First-principles data

Calculations on vanadium on the Si site in β-silicon nitride in P6₃/m, no. 176 (most stable configuration of each charge state) with r²SCAN (remark: not checked against measurements) yield a relaxation volume (charge -1, Fermi level at the valence band top) of 8.5 Å³ and a relaxation volume (charge -1, Fermi level at the conduction band bottom) of 6.2 Å³.

With HSE06, we obtain for O on C's site in 3C-SiC in F-43m (in its lowest form at each charge) (remark: not checked against measurements) a relaxation volume (charge 0) of 0.5 Å³, a slope of the formation energy with tensile biaxial strain in the (001) plane (charge 0) of -9 meV/%, a slope of the formation energy with tensile strain under uniaxial stress along [110] (charge 0, minimum over orientations) of -42 meV/% and a slope of the formation energy with tensile strain under uniaxial stress along [110] (charge 0, maximum over orientations) of 33 meV/%.

With r²SCAN, we obtain for the point defect Ir(Al) in cubic scandium trialuminide (Al₃Sc) in Pm-3m, no. 221 a relaxation volume (216-site supercell) of -3.9 Å³, a distance from the defect atom to the nearest Al atom of 2.76 Å and a Bader charge of the Ir defect atom of -3.50 e.

With HSE06, we obtain for a W(In)-Fᵢ pair in monoclinic IGZO (InGaZnO₄) in P2/m, no. 10 (ordered cations, ground-state configuration in each charge state) (remark: not checked against measurements) a relaxation volume (charge +1, Fermi level at the valence band top) of 8.0 Å³ and a relaxation volume (charge +1, Fermi level at the conduction band bottom) of 11.7 Å³.

With r²SCAN, we obtain for a Va(Mg)-Va(Mg) pair in rock salt magnesium oxide (most stable configuration of each charge state) (remark: not checked against measurements) a relaxation volume (charge -2, Fermi level at the valence band top) of 5.9 Å³ and a relaxation volume (charge -2, Fermi level at the conduction band bottom) of -13.7 Å³.

Calculations on a vacancy of P in zinc-blende GaP in F-43m (in its lowest form at each charge) with DD-r2SCAN (remark: not checked against measurements) yield a relaxation volume (charge -1, Fermi level at the valence band top) of -20.1 Å³, a relaxation volume (charge -1, Fermi level at the conduction band bottom) of -17.3 Å³, a slope of the formation energy with tensile biaxial strain in the (001) plane (charge -1, Fermi level at the valence band top, minimum over orientations) of 30 meV/%, a slope of the formation energy with tensile biaxial strain in the (001) plane (charge -1, Fermi level at the valence band top, maximum over orientations) of 332 meV/%, a slope of the formation energy with tensile strain under uniaxial stress along [110] (charge -1, Fermi level at the valence band top, minimum over orientations) of 14 meV/% and a slope of the formation energy with tensile strain under uniaxial stress along [110] (charge -1, Fermi level at the valence band top, maximum over orientations) of 163 meV/%.

With DD-r2SCAN, we obtain for a F(O)-F(O) pair in α-alumina (most stable configuration of each charge state) (remark: the pair may not be bound; not checked against measurements) a relaxation volume (charge +2, Fermi level at the valence band top) of 3.8 Å³, a relaxation volume (charge +2, Fermi level at the conduction band bottom) of 19.9 Å³, a slope of the formation energy with tensile biaxial strain in the (001) plane (charge +2, Fermi level at the valence band top) of 76 meV/%, a slope of the formation energy with tensile strain under uniaxial stress along [100] (charge +2, Fermi level at the valence band top, minimum over orientations) of 14 meV/% and a slope of the formation energy with tensile strain under uniaxial stress along [100] (charge +2, Fermi level at the valence band top, maximum over orientations) of 51 meV/%.

With r²SCAN, we obtain for an Al(Si)-Cᵢ pair in silicon-I (most stable configuration of each charge state) a relaxation volume (charge 0) of 11.6 Å³, a slope of the formation energy with tensile biaxial strain in the (001) plane (charge 0, minimum over orientations) of -162 meV/%, a slope of the formation energy with tensile biaxial strain in the (001) plane (charge 0, maximum over orientations) of 58 meV/%, a slope of the formation energy with tensile strain under uniaxial stress along [110] (charge 0, minimum over orientations) of -76 meV/% and a slope of the formation energy with tensile strain under uniaxial stress along [110] (charge 0, maximum over orientations) of 100 meV/%.

Calculations on the point defect Al(Hf) in orthorhombic hafnium oxide (HfO₂) in Pca2₁, no. 29 (most stable configuration of each charge state) with HSE06 (remark: not checked against measurements) yield a relaxation volume (charge -1, Fermi level at the valence band top) of -2.2 Å³, a relaxation volume (charge -1, Fermi level at the conduction band bottom) of -3.6 Å³, a slope of the formation energy with tensile biaxial strain in the (001) plane (charge -1, Fermi level at the valence band top) of 44 meV/% and a slope of the formation energy with tensile strain under uniaxial stress along [100] (charge -1, Fermi level at the valence band top) of -3 meV/%.

Calculations on the point defect Oᵢ in cubic zirconium nitride (in the lowest-energy configuration along its migration path) with RPBE (remark: not checked against measurements) yield a relaxation volume of 11.8 Å³.

Calculations on the point defect W(Mo) in cubic molybdenum (Mo) in Im-3m, no. 229 with RPBE (remark: the same calculation in PBEsol missed its lab check) yield a relaxation volume of 0.3 Å³, a slope of the formation energy with tensile biaxial strain in the (110) plane of -6 meV/% and a slope of the formation energy with tensile strain under uniaxial stress along [100] of -3 meV/%.

With HSE06, we obtain for the point defect Os(Si) in low quartz (silica) (most stable configuration of each charge state) (remark: the spin is unsure; not checked against measurements) a relaxation volume (charge 0) of 8.7 Å³, a slope of the formation energy with tensile biaxial strain in the (001) plane (charge 0) of -3 meV/%, a slope of the formation energy with tensile strain under uniaxial stress along [100] (charge 0, minimum over orientations) of -17 meV/% and a slope of the formation energy with tensile strain under uniaxial stress along [100] (charge 0, maximum over orientations) of 28 meV/%.

Calculations on the point defect Si(N) in wurtzite aluminum nitride in P6₃mc, no. 186 (most stable configuration of each charge state) with DD-r2SCAN (remark: not checked against measurements) yield a relaxation volume (charge 0) of 17.9 Å³, a slope of the formation energy with tensile biaxial strain in the (001) plane (charge 0) of -335 meV/%, a slope of the formation energy with tensile strain under uniaxial stress along [100] (charge 0, minimum over orientations) of -162 meV/% and a slope of the formation energy with tensile strain under uniaxial stress along [100] (charge 0, maximum over orientations) of -98 meV/%.

Calculations on substitutional Y on the Al site at the (111) intrinsic stacking fault in cubic aluminum (Al) in Fm-3m, no. 225 with r2SCAN (VASP) yield a relaxation volume (far from the fault) of 18.1 Å³.

Calculations on B on Ga's site in wurtzite GaN in P63mc (in its lowest form at each charge) with DD-r2SCAN (remark: not checked against measurements) yield a relaxation volume (charge +1, Fermi level at the valence band top) of -6.2 Å³, a relaxation volume (charge +1, Fermi level at the conduction band bottom) of -0.2 Å³, a slope of the formation energy with tensile biaxial strain in the (001) plane (charge +1, Fermi level at the valence band top) of 216 meV/% and a slope of the formation energy with tensile strain under uniaxial stress along [100] (charge +1, Fermi level at the valence band top) of 73 meV/%.

Calculations on N at a vacancy trap on the Al sublattice of tetragonal Ru₂Al₃ intermetallic in I4/mmm, no. 139 (energetically preferred Al site, 1 Al and 4 Ru in the coordination shell of N) with r²SCAN (remark: rough, from a coarse k-mesh) yield a relaxation volume of -2.1 Å³.

With DD-r2SCAN, we obtain for a P(Si)-Hᵢ pair in zircon-type hafnium silicate (most stable configuration of each charge state) (remark: not checked against measurements) a relaxation volume (charge -2, Fermi level at the valence band top) of 6.9 Å³, a relaxation volume (charge -2, Fermi level at the conduction band bottom) of -0.9 Å³, a slope of the formation energy with tensile biaxial strain in the (001) plane (charge -2, Fermi level at the valence band top) of 3 meV/%, a slope of the formation energy with tensile strain under uniaxial stress along [100] (charge -2, Fermi level at the valence band top, minimum over orientations) of -9 meV/% and a slope of the formation energy with tensile strain under uniaxial stress along [100] (charge -2, Fermi level at the valence band top, maximum over orientations) of 11 meV/%.

Calculations on O at a vacancy trap on the Ta sublattice of hexagonal tantalum nitride (TaN) in P-62m, no. 189 (energetically preferred Ta site, 3 Ta and 6 N in the coordination shell of O) with r²SCAN (remark: rough, from a coarse k-mesh) yield a relaxation volume of 2.5 Å³.

With r²SCAN, we obtain for the point defect Co(Si) in orthorhombic disilicon dinitride oxide (Si₂N₂O) in Cmc2₁, no. 36 (most stable configuration of each charge state) (remark: not checked against measurements) a relaxation volume (charge -1, Fermi level at the valence band top) of 10.5 Å³ and a relaxation volume (charge -1, Fermi level at the conduction band bottom) of -0.2 Å³.

With HSEsol, we obtain for a vacancy of Zn in wurtzite ZnO in P63mc (in its lowest form at each charge) (remark: not checked against measurements) a relaxation volume (charge 0) of 3.1 Å³, a slope of the formation energy with tensile biaxial strain in the (001) plane (charge 0) of -28 meV/%, a slope of the formation energy with tensile strain under uniaxial stress along [100] (charge 0, minimum over orientations) of -14 meV/% and a slope of the formation energy with tensile strain under uniaxial stress along [100] (charge 0, maximum over orientations) of -4 meV/%.

Calculations on Co on Ni's site in B2 NiAl in Pm-3m with r²SCAN (remark: not checked against measurements) yield a relaxation volume of 0.2 Å³, a local moment on the solute of 1.1 μB, a change in the total moment from the defect of 1.5 μB, a slope of the formation energy with tensile biaxial strain in the (001) plane of -1 meV/% and a slope of the formation energy with tensile strain under uniaxial stress along [100] of 0 meV/%.

Calculations on interstitial O in zinc-blende SiGe in F-43m (an ordered alloy, in its lowest form at each charge) with r²SCAN (remark: not checked against measurements) yield a relaxation volume (charge 0) of 12.9 Å³, a slope of the formation energy with tensile biaxial strain in the (001) plane (charge 0, minimum over orientations) of -93 meV/%, a slope of the formation energy with tensile biaxial strain in the (001) plane (charge 0, maximum over orientations) of -86 meV/%, a slope of the formation energy with tensile strain under uniaxial stress along [110] (charge 0, minimum over orientations) of -94 meV/% and a slope of the formation energy with tensile strain under uniaxial stress along [110] (charge 0, maximum over orientations) of 4 meV/%.

With GGA-PBEsol, we obtain for Cu on Ti's site in rock-salt TiN in Fm-3m (remark: not checked against measurements) a relaxation volume of 0.4 Å³, a slope of the formation energy with tensile biaxial strain in the (001) plane of -12 meV/% and a slope of the formation energy with tensile strain under uniaxial stress along [100] of -5 meV/%.

Calculations on the point defect Tiᵢ in diamond-cubic germanium (in the lowest-energy configuration along its migration path) with r²SCAN (remark: this method missed its lab check) yield a relaxation volume (charge +1, Fermi level at the valence band top) of 14.4 Å³ and a relaxation volume (charge +1, Fermi level at the conduction band bottom) of 21.9 Å³.